{"formula": "impurity atom of carbon in the Al10Ga26N36 lattice", "xc": "VASP (HSE06 on PBE+U geometries)", "energy of the defect level above the VB edge [eV]": 1.162, "nonradiative hole capture barrier [eV]": 0.276, "log₁₀ of the hole capture coefficient C_p [cm³/s]": -7.57, "peak temperature in the DLTS spectrum [K]": 535}
{"formula": "impurity atom of mercury in the Al18Ga18N36 lattice", "xc": "HSE06 with charge correction, and PBE+U band edges corrected to HSE06", "energy of the defect level above the VB edge [eV]": 1.160}